tetragonal ordered Sr<sub>0.75</sub>Ca<sub>0.25</sub>F<sub>2</sub> in I4/mmm, tetragonal, holes by HSE06 + SOC => thermopower S with 1e+18 carriers/cm³ at 900 K 956 μV/K, thermopower S with 1e+19 carriers/cm³ at 900 K 758 μV/K, thermopower S with 1e+20 carriers/cm³ at 900 K 560 μV/K, thermopower S with 1e+21 carriers/cm³ at 900 K 362 μV/K
tetragonal Ta<sub>2</sub>Co<sub>2</sub>GaSb in I-42d, tetragonal by r²SCAN => Sb c-axis RMS displacement at 298 K 0.058 Å, rms displacement of Sb perpendicular to c at 298 K 0.055 Å
orthorhombic YF3 in Pnma, holes by HSE06 + SOC (remark: The holes are so heavy that they may hop rather than move in bands, which the calculation assumes) => peak relaxation-time-normalized power factor at room temperature 17 ×10¹⁰ W/(m K² s), peak relaxation-time-normalized power factor at 600 K 17 ×10¹⁰ W/(m K² s), peak relaxation-time-normalized power factor at 900 K 17 ×10¹⁰ W/(m K² s)
trigonal Li<sub>3</sub>DySb<sub>2</sub> in P-3m1, trigonal by HSE => intrinsic electrical conductivity divided by the relaxation time at room temperature 0.20 ×10¹⁸ per Ω m s, intrinsic electrical conductivity divided by the relaxation time at 600 K 1.7 ×10¹⁸ per Ω m s, intrinsic electrical conductivity divided by the relaxation time at 900 K 4.3 ×10¹⁸ per Ω m s
cubic Ca<sub>3</sub>NF<sub>3</sub> in Pm-3m, cubic, at 600 kelvin by r²SCAN => κ<sub>L</sub> 5.9 W m-1 K-1, phonon thermal conductivity of the isotopically pure crystal 5.9 W m-1 K-1, κ<sub>lat</sub> (grain size 100 nm) 4.2 W m-1 K-1, lattice thermal diffusivity α<sub>L</sub> 2.3 mm²/s, isochoric heat capacity Cv 2.56 MJ/(m³ K), heat-capacity-weighted anharmonic phonon linewidth as a percentage of frequency 7.8
monoclinic AgInTeS in Cc, monoclinic by r2SCAN+rVV10 and r2SCAN (remark: signs depend on the cell's orientation) => piezoelectric coefficient e11 -0.03 C/m², piezoelectric coefficient e12 0.07 C/m², piezoelectric coefficient e13 0.05 C/m², piezoelectric coefficient e15 -0.23 C/m², piezoelectric coefficient e24 0.24 C/m², piezoelectric coefficient e26 0.05 C/m²
tetragonal Hg<sub>4</sub>Te<sub>2</sub>SeS in I-42m, tetragonal, conduction electrons by HSE06 + SOC => thermopower S with 1e+18 carriers/cm³ at 900 K -56 μV/K, thermopower S with 1e+19 carriers/cm³ at 900 K -85 μV/K
trigonal ordered Cd<sub>0.25</sub>Zn<sub>0.75</sub>O in P3m1, trigonal by r2SCAN + SOC (remark: The undoped crystal's own electrons and holes change the coefficient by 10 μV/K or more up to 10¹⁸ per cm³ at 600 K and up to 10¹⁹ at 900 K, and the second set's often at heavier doping and lower temperature too. Those values, of which some even have their sign reversed, hang on the gap, and on giving electrons and holes the same relaxation time. r2SCAN usually makes a gap too narrow. HSE06 gives these bands a gap of 1.70 eV) => Seebeck coefficient α at 600 K without doping -416 μV/K, Seebeck coefficient α at 900 K without doping -280 μV/K
RhPSe in P213, electrons by r2SCAN + SOC (remark: The undoped crystal's own electrons and holes change the coefficient by 10 μV/K or more up to 10¹⁸ per cm³ at 900 K, and the second set's often at heavier doping and lower temperature too. Those values hang on the gap, and on giving electrons and holes the same relaxation time. r2SCAN usually makes a gap too narrow. HSE06 gives these bands a gap of 1.79 eV) => peak relaxation-time-normalized power factor at room temperature 41 ×10¹⁰ W/(m K² s), peak relaxation-time-normalized power factor at 600 K 83 ×10¹⁰ W/(m K² s), peak relaxation-time-normalized power factor at 900 K 110 ×10¹⁰ W/(m K² s)
monoclinic BiCuO<sub>3</sub> in P2<sub>1</sub>/c, monoclinic, at 300 kelvin by r²SCAN => median speed of the phonons responsible for heat conduction along the hardest heat-flow direction 1.2 km/s, median lifetime of heat-carrying phonons along the direction of lowest thermal conductivity 24 ps
tetragonal GaSnMoO<sub>6</sub> in P4<sub>2</sub>nm, tetragonal by r2SCAN+U => volume 11.1 Å^3/atom
orthorhombic AgCrZrSe<sub>4</sub> in Imma, orthorhombic by r²SCAN => E_above_hull 14 meV atom⁻¹, crystal binding energy relative to isolated atoms 4.16 eV atom⁻¹, volumetric mass density 5.66 g/cc